Computed values

[PBEsol+SOC] Co2Ag in P-3m1: DOS near EF (about ±0.2 eV) = 0.795 states/eV per atom, largest single-site spin moment (m_max) = 1.696 μB, magnitude of the largest atomic orbital magnetic moment = 0.103 μB
[MACE-MPA-0 (machine-learned potential)] Rh3Zn in I4/mmm, neutral zinc vacancy (V_Zn), 32-atom cell, Zn-rich: energy of formation = 2.21 eV